First-principles data

compound; space group; case; functional; remark; result
Pt1 Te1 Y2; #160; -; PBEsol; without LO-TO splitting; highest zone-center phonon 191 cm-1
Co4 Ge4 Lu1 Sr1; #65; -; r²SCAN; -; mean distance from Sr to its 16 nearest neighbours 3.175 Å
Bi1 F6 Tl1; #148; -; PBE0; -; calculated smallest direct gap 5.091 eV
Hg3Cd2Se5; R3m; on the lattice of Hg3Zn2Se5; HSE06; -; calculated band gap 0.5 eV
Ga1 In1 P1 Sb1; #25; under biaxial strain of +3% in the (100) plane, other dimensions fixed; PET-OMat-S (machine-learned potential); -; "energy relative to the unstrained cell 17.45 meV/atom; mean in-plane stress, positive in tension 3.089 GPa"
Ca1 Mg1 Se2; #166; -; PET-OMAD-S (machine-learned potential); -; formation energy -1.6 eV/atom
Ag3 Se2 Ta1 Te2; #35; -; r²SCAN; -; volume 32 Å³/atom
Cd1 S2 Se3 Sn4; #160; -; PET-OMAD-S (machine-learned potential); -; formation energy -0.3 eV/atom